Computed values

zinc blende silicon carbide, point defect Ag_Si, 3C host, spin-1 defect in charge state +1, symmetry close to C_3v by DD-PBE0 on HSE06 geometries → summed spin population Σρ(Ag) 0.28 electrons, summed spin population Σρ(C) 1.59 electrons, summed spin population Σρ(Si) 0.13 electrons